compound & symmetry & system & expt. & theory & remark & result \\
\hline
FeCo & - & (010)-cut slab, t$_{film}$ ≈ 8 Å, surface ∥ parent {110}_cubic, outermost Fe → Mn & - & DFT (PBE) & - & net moment 2.32 μB per atom \\
AlInN$_2$(11$\bar{2}$0) surface & P3m1 & t$_{film}$ = 9.9 Å & Al0.5In0.5N (alloy, wurtzite, P63mc): optical gap = 2.56 eV (film, sputtered on sapphire, degenerate n-type 10^20-10^21 cm-3, Burstein-Moss shifted) & HSE06@PBE & - & computed band gap 2.08 eV \\
gamma-silicon nitride & - & substitutional Fe on the Si site (6-fold site), 16.7% Fe doping & - & SCAN & - & net spin moment of the cell 2 μB; largest spin moment on one atom 1.764 μB \\
diamond-cubic Ge & Fd-3m & (111) surface, 6.5 Å film, hydrogen-capped & - & r2SCAN meta-GGA & - & electron affinity 3.80 eV \\
Hf$_2$CO & R$\bar{3}$m & substitutional Ta on the Hf site, 1 out of 14 & - & revPBE & - & density of states within about 0.4 eV of the Fermi level 0.276 states/eV per atom \\
ZnGeCl$_6$ & C2 & 2D form, 2 layers thick & - & r²SCAN+rVV10 & - & ionization potential 8.01 eV \\
GeSi2C2Sn & Imm2 & (100) surface, 7.8 Å film & - & DFT (PBEsol) & - & surface energy 1.72 J/m² \\
Sn$_3$Zr$_3$N$_8$ & R$\bar{3}$m & - & - & PBEsol0 & - & computed band gap 1.78 eV \\
RbLi2H3 & P-3m1 & (11-20) surface, 5.0 Å film & - & HSE06 hybrid DFT & doubtful: the cells may differ in a second way, such as a distortion that only some of them made, so their differences needn't come from the stated change & ionization potential 4.61 eV \\
GeSi4C & P3m1 & (11-20) surface, 5.4 Å film & - & r2SCAN meta-GGA & - & work function 4.75 eV \\
Mo$_2$WS$_6$ & Cm & 2D form, 1L & - & HSE06@PBE & - & computed smallest direct gap 2.406 eV \\
Ga4AlP4As & Cm & neutral Ga vacancy (site 3 of 4), 30-atom cell & - & r²SCAN+D3(BJ) & - & computed widest gap near the Fermi level 1.754 eV; computed gap between filled and empty levels 0.000 eV \\